formula; space group; theory; result
CrBa2F6; Cmce, orthorhombic; r²SCAN+U; "Curie temperature TC 35 K; molecular-field ordering temperature 83 K; Weiss constant θ 83 K; width of the magnon spectrum 21 meV"
Ni2Ca2Si; Fdd2, orthorhombic; DFT-r2SCAN; "CIELAB lightness L* 77; CIELAB red-green coordinate a* -2; yellowness (b*) 6; CIELAB chroma 7"